Computed values

Formula  System  Theory  Remark  Initial-state Si 2p core-level shift (CLS) in binding energy due to the defect for a single atom at 1.6 Å from its centre (lower in value of 2 inequivalent sites there) [eV]  Defect-induced Si 2p BE shift without final-state effects (one atom 1.6 Å from the defect center, higher signed value of the 2 site types there) [eV]  Defect-induced ΔE$_{B}$(O 1s) (initial state, averaged over 2 atoms 2.5 Å from the defect center) [eV]  Si 2p ΔBE due to the defect (initial state, single atom, r = 2.7 Å from the defect centre) [eV]  Initial-state Si 2p core-level shift (CLS) in binding energy due to the defect for a single atom at 2.9 Å from its centre (lower in value of 2 inequivalent sites there) [eV]  Defect-induced Si 2p BE shift without final-state effects (one atom 2.9 Å from the defect center, higher signed value of the 2 site types there) [eV]
(110)Si/SiO$_{2}$ structure  interstitial H (charge +1; 1.2 Å into the Si from the interface; nearest its centre are H at 0.0 Å, Si at 1.6 Å and Si at 1.6 Å) in a stack  PBEsol on HSE06 geometries  atoms' shifts narrowly missed their lab check; one small model of the interface; includes a wider rearrangement of the stack  1.12  1.54  0.84  0.08  0.45  0.52